First-principles data

Fm-3m LaMg₃ (110) deposited on Fd-3m YPt₂ (110) by r2SCAN+rVV10 -> work of separation W_sep 3.00 J m-2, smallest cross-interface atomic separation 2.53 angstrom, ΔΦ (film relative to the substrate) -0.854 eV
Pnma Ca₂Sn (100) deposited on C2/c Lu₂SiO₅ (11-1) by r2SCAN+rVV10 with HSE06 band edges -> Ev(film) - Ev(substrate) 5.16 eV, Ec(film) - Ec(substrate) -0.981 eV
MgGeAs2 (I-42d) by HSE06 with spin-orbit coupling where it matters, averaged at 300 K, over all directions -> average hole effective mass (HSE06) 0.33 mₑ
P6₃/mmc V₂GaC (0001) deposited on C2/m As₂Te₃ (100) by r2SCAN+rVV10 (remark: this method failed a lab check: work of separation) -> work of separation W_sep 2.99 J m-2
MoSi₂/BAs (110) by r2SCAN with HSE06 band edges (remark: this method failed a lab check: a barrier's change between two contacts on one III–V crystal; this method failed a lab check: a barrier's change between two nitrides or other such compounds on Si or Ge) -> n-type SBH 1.60 eV, p-type SBH 0.164 eV
Ge₀.₇₁₈₇₅Si₀.₂₈₁₂₅/Sn₀.₀₃₁₂₅Ge₀.₉₆₈₇₅ heterojunction, coherently strained to (001)-oriented Ge by HSE06 + SOC -> Ec(second layer) - Ec(first layer) 0.0785 eV, Ev(first layer) - Ev(second layer) -0.239 eV, computed Eg(first layer) 0.774 eV, computed Eg(second layer) 0.614 eV
R-3m AgScO2(0001) on I-42d CuInSe2(101) by r2SCAN+rVV10 -> work of separation W_sep 1.31 J m-2, smallest cross-interface atomic separation 2.12 angstrom, interface dipole barrier -1.84 eV
Pbcn AlTaO₄ (010) deposited on P2₁3 RuSi (110) by r2SCAN+rVV10 with HSE06 band edges -> Ev(film) - Ev(substrate) -4.17 eV, Ec(film) - Ec(substrate) 0.118 eV
interface between In (101) and Al-ended LiAlO₂ (101) by r2SCAN+rVV10 -> interfacial separation 1.96 angstrom
R-3c Ga2O3(01-12) on Pca21 ZrO2(100) by r2SCAN+rVV10 with HSE06 band edges -> Ev(film) - Ev(substrate) 0.468 eV, Ec(film) - Ec(substrate) -0.398 eV; vs experiment: the interface of ZrO2 with Ga2O3: valence band offset = 0.3 eV (ZrO2's edge is the higher, single crystal, ZrO2 by ALD, XPS Kraut method), conduction band offset = 1.2 eV (ZrO2's edge is the higher, single crystal, ZrO2 by ALD, XPS Kraut method)
La3Ga8 (Immm) by r²SCAN -> bulk modulus B0 73 GPa
I-42d CuBS₂ (103) deposited on P4₂/mnm SnO₂ (101) by r2SCAN+rVV10 -> work of separation W_sep 0.793 J m-2, smallest cross-interface atomic separation 1.91 angstrom, interface dipole barrier -0.783 eV
Fm-3m Xe(111) on Fd-3m Si(111), fit 2 by r2SCAN+rVV10 with HSE06 band edges -> Ev(film) - Ev(substrate) -2.90 eV, Ec(film) - Ec(substrate) 2.95 eV
Zn2Sn2As3N (C2), (100) surface by r²SCAN -> surface formation energy 0.69 J m-2
Pm-3m LaPd3(110) on P21 Te2O5(001) by r2SCAN+rVV10 with HSE06 band edges (remark: this method failed a lab check: a barrier's change between two metals on one substrate) -> n-type SBH 1.02 eV, p-type SBH 2.32 eV
Ni alloyed with Ca (T = 850 K) by r²SCAN -> GB segregation free energy -1.47 eV, segregation energy at the most favorable site -1.68 eV, volume misfit of the solute atom 11.5 Å³
YTe₂ (P4/nmm) by r2SCAN+rVV10 -> volume 28.9 Å³/atom
LaOI/SnS vdW heterojunction by r2SCAN+rVV10 with HSE06 band edges -> Ec(top layer) - Ec(bottom layer) 0.413 eV
interface between Os (0001) and N-ended Ta₂N (−12−11) by r2SCAN+rVV10 -> work of separation W_sep 4.36 J m-2, adhesion work (no more than twice the surface energy of the metal) 4.36 J m-2, contact angle 78.7 degrees, interfacial separation 1.57 angstrom
Fm-3m Rh (100) deposited on Fm-3m BaO (100) by r2SCAN+rVV10 -> smallest cross-interface atomic separation 2.22 angstrom, interface dipole barrier 3.53 eV
P-3m1 PdTe₂ (0001)/I-42d CdGeAs₂ (110) by r2SCAN+rVV10 with HSE06 band edges (remark: this method failed a lab check: a barrier's change between two metals on one substrate) -> n-type SBH 0.0357 eV, p-type SBH 0.418 eV
Ga0.8125Al0.1875N/Ga0.3125Al0.6875N heterojunction, coherently strained to (0001)-oriented Ga0.8125Al0.1875N by HSE06 + SOC (remark: this method failed a lab check: barrier for holes) -> Ev(first layer) - Ev(second layer) 0.321 eV
Ga₀.₁₂₅In₀.₈₇₅As/Al₀.₁₈₇₅In₀.₈₁₂₅As heterojunction, coherently strained to (001)-oriented InP by HSE06 + SOC -> Ec(second layer) - Ec(first layer) 0.257 eV, Ev(first layer) - Ev(second layer) 0.125 eV, computed Eg(first layer) 0.369 eV, computed Eg(second layer) 0.751 eV
I4/mcm V₅Si₃ (100) deposited on Fm-3m Cu (100), fit 2 by r2SCAN+rVV10 -> work of separation W_sep 3.61 J m-2, smallest cross-interface atomic separation 2.34 angstrom, ΔΦ (film relative to the substrate) -0.758 eV
P63/mmc Sr(10-11) on I4/mmm Ba2ZnN2(001) by r2SCAN+rVV10 (remark: this method failed a lab check: work of separation) -> work of separation W_sep 1.08 J m-2
Pnma SrTa₂O₆ (101) deposited on P6₃mc ZnS (10-10) [4H polytype] by r2SCAN+rVV10 with HSE06 band edges -> Ev(film) - Ev(substrate) -1.50 eV, Ec(film) - Ec(substrate) -0.138 eV
C2/m TaAs₂ (20-1) deposited on P-6m2 InSe (0001), fit 2 by r2SCAN+rVV10 -> smallest cross-interface atomic separation 3.19 angstrom, interface dipole barrier 0.186 eV
TaNi₂Al₅ (I4/mmm) by r²SCAN -> formation enthalpy -0.50 eV/atom
interface between Rh (111) and Bi₂O₃ (−101) by r2SCAN+rVV10 (remark: this method failed a lab check: a work of adhesion's change between two substrates) -> work of separation W_sep 1.13 J m-2, adhesion work (no more than twice the surface energy of the metal) 1.13 J m-2, contact angle 125 degrees
Pnma GeS (001) deposited on Fm-3m BaO (100) by r2SCAN+rVV10 -> work of separation W_sep 0.438 J m-2, smallest cross-interface atomic separation 1.77 angstrom, interface dipole barrier 1.94 eV
Fm-3m MgSe (100) deposited on P2₁/c Ba₂Bi₂O₅ (100) by r2SCAN+rVV10 -> work of separation W_sep 0.635 J m-2, smallest cross-interface atomic separation 1.95 angstrom, interface dipole barrier 0.882 eV
I4/mmm SrO₂ (001) deposited on P4₂/nmc Zn₃P₂ (001) by r2SCAN+rVV10 -> work of separation W_sep 0.456 J m-2, smallest cross-interface atomic separation 2.06 angstrom, interface dipole barrier -0.913 eV